Computed values

Task: estimate the HSE06 + one-dimensional multiphonon theory result for hydrogen in an interstitial position (H_i) in AlAs (total magnetization (μB): 1 for q = 0, 0 for q = -1) (remark: one charge is never the lowest (negative U); from an extrapolated curve; other routes probably dominate; such values missed their lab check badly, and real capture can be far faster).
Answer: direct nonradiative multiphonon hole capture cross section at T = 300 K, initial charge state -1 1.6e-17 cm², direct nonradiative multiphonon hole capture cross section at T = 150 K, initial charge state -1 3.1e-17 cm², direct nonradiative multiphonon hole capture cross section at T = 450 K, initial charge state -1 9.9e-18 cm², hole capture coefficient Cp at 300 K by direct multiphonon capture, initial charge state -1 1.9e-10 cm³/s and local Arrhenius activation energy of the cross-section for capturing a hole at charge -1, near 300 K -0.03 eV

Q: What does r²SCAN with semicore states give for an O atom (bonded to 4 Zn at 1.93 to 2.05 Å) in amorphous In-Ga-Zn oxide (In:Ga:Zn = 1:1:4) (defect-free, quenched sample 6) (remark: such values missed their lab check; a learned potential made the glass)?
A: The electric quadrupole coupling constant C_Q of the O-17 nucleus is 3.59 MHz.

Q: What does r²SCAN+rVV10 give for the removal of one surface atom as Co(g) on initially clean Co(0001) after adsorption of 1.6 H atoms per nm² (0.63 nm^2 surface supercell) (remark: not checked against measurements; an upper bound)?
A: The removal energy at the easiest site found, with any ligands taken from the surface is 6.22 eV.

Q: What does ωB97X-D3(BJ) give for the reactant-complex minimum on the gas-phase potential energy surface for the oxidative addition Ni(CO)3 + H2S → NiH(SH)(CO)3 (S = 0)?
A: The ΔS with respect to the free reactants at 298 K and 1 bar is -130.6 J/(mol K) and the Hirshfeld group charge Q of the atoms originating from the first reactant is -0.20 e.

Q: What does r2SCAN give for the tantalum-silicon pair (TaZr–SiZr) in monoclinic ZrO2 (defect charge of +1) (remark: such values missed their lab check)?
A: The initial-state O 1s BE shift vs. pristine bulk (one atom, 2.8 Å from defect center) is 0.23 eV, the initial-state O 1s BE shift vs. pristine bulk (one atom, 3.1 Å from defect center) is 0.32 eV, the initial-state O 1s BE shift vs. pristine bulk (one atom, 3.4 Å from defect center) is -0.28 eV, the initial-state O 1s BE shift vs. pristine bulk (one atom, 3.6 Å from defect center) is 0.62 eV, the initial-state O 1s BE shift vs. pristine bulk (one atom, 3.7 Å from defect center) is 0.09 eV and the initial-state O 1s BE shift vs. pristine bulk (one atom, 3.8 Å from defect center) is 0.37 eV.

Task: estimate the PBEsol on HSE06 geometries result for a substitutional osmium impurity at the magnesium site (OsMg) in MgO (charge +3, spin 3/2, about Oh symmetry, nucleus: Os with 6 O at 1.96 to 1.97 Å, part of the defect and with the most spin) (remark: transition-metal guests' couplings missed their lab check; the orbital term is left out, and may be large; the isotropic part lacks core polarization).
Answer: axial part b of the ¹⁸⁹Os hyperfine interaction (A∥ = a_iso + 2b) 0.00 MHz

Task: estimate the r2SCAN result for Ge-on-Ga substitutional defect near the amorphous Al2O3/amorphous InGa3Zn2O8 heterointerface (0.6 Å from interface 1 in a-InGa3Zn2O8, coordinated by 4 O) (remark: one site in one model; shallow levels aren't counted).
Answer: stable charge state across the a-InGa3Zn2O8 band gap 1 e

Task: estimate the r²SCAN+rVV10//rev-vdW-DF2 result for CCCHO(ads) → CHCC(ads) + O(ads) on the Ir(100) surface (remark: not checked against measurements).
Answer: reaction energy at infinite separation of the adsorbed species 0.40 eV